{"formula": "monoclinic YInGa₄Al₂N₈", "sg": "Pm", "case": "+2.4% [100] uniaxial strain", "xc": "DFT (PBEsol)", "electron effective mass [electron masses]": 0.18}
{"formula": "tetragonal sodium lanthanum sulfide", "sg": "I4₁/amd", "xc": "DFT (PBEsol)", "formation energy [eV per atom]": -1.86}
{"formula": "monoclinic GaAl₂As₃", "sg": "Cm", "case": "44% unlike-species pairs, Cm ordering", "xc": "DFT (r2SCAN)", "formation energy [eV per atom]": -0.57}
{"formula": "monoclinic HfTa₅C₆", "sg": "C2/m", "case": "+0.75% shear deformation between [010] and [001]", "xc": "DFT (PBE)", "theoretical band gap [eV]": 0.00}
{"formula": "rhombohedral silver metaphosphate", "sg": "R3m", "xc": "rev-vdW-DF2", "formation energy [eV per atom]": -1.32}
{"formula": "tetragonal erbium niobate", "sg": "I4̄m2", "case": "+3% biaxial strain parallel to (001)", "xc": "DFT (PBEsol)", "volume [Å³ per atom]": 14.7}
{"formula": "cubic ordered InSb₀.₂₅As₀.₇₅", "sg": "P4̄3m", "case": "+3% biaxial strain in (001), no Poisson relaxation", "xc": "DFT (PBEsol)", "remark": "without LO-TO splitting", "highest zone-center phonon [cm⁻¹]": 188}
{"formula": "tetragonal Fe₆CoNi₅", "sg": "P4/mmm", "case": "+3% biaxial strain parallel to (001)", "xc": "MEAM (force field)", "volume [Å³ per atom]": 11.8}
{"formula": "cubic LaAlO3", "sg": "Pm-3m", "case": "+2% uniaxial strain along [110]", "xc": "DFT (PBEsol)", "remark": "doubtful", "hole mass (harmonic mean over directions) [m_e]": 0.890}
{"formula": "tetragonal YAlN₂", "sg": "P4/mmm", "xc": "SCAN", "elastic constant C13 [GPa]": 104.9, "elastic constant C33 [GPa]": 354.7, "elastic constant C44 [GPa]": 157.8}
{"formula": "orthorhombic ordered Mo₀.₂₅W₀.₇₅S₂", "sg": "Imm2", "case": "+1.6% biaxial strain parallel to (001)", "xc": "GFN1-xTB (tight binding)", "electron effective mass [electron masses]": 0.78}
{"formula": "WMoTe4", "sg": "P-6m2", "xc": "r2SCAN+rVV10", "lowest optical phonon at the zone centre (negative if imaginary) [cm⁻¹]": 22.76}
{"formula": "TaNbMo2Al12", "sg": "Pmmm", "case": "-3.6% uniaxial strain along [100], other dimensions held", "xc": "vdW-DF", "density of states within about 0.4 eV of the Fermi level [states/eV per atom]": 0.348}
{"formula": "trigonal ordered ZnS₀.₅Se₀.₅", "sg": "P3m1", "case": "+2.4% biaxial strain in (0001), no Poisson relaxation", "xc": "DFT (PBEsol)", "lowest optical phonon at the zone centre (negative if imaginary) [cm⁻¹]": 39.94}
{"formula": "monoclinic Ti₄Pt₃NiSi₈", "sg": "Pm", "xc": "DFT (PBEsol)", "density of states within about 0.4 eV of the Fermi level [states/eV per atom]": 0.591}
{"formula": "rhombohedral ordered FeGe₀.₂₅Si₀.₇₅", "sg": "R3", "xc": "DFT (PBE)", "lattice constant a [Å]": 6.368, "lattice constant c [Å]": 7.872, "density [g/cm³]": 6.853, "mean distance to the nearest neighbour [Å]": 2.304, "shortest distance from Si to its first shell of neighbours [Å]": 2.292, "longest distance from Si to its first shell of neighbours [Å]": 2.823}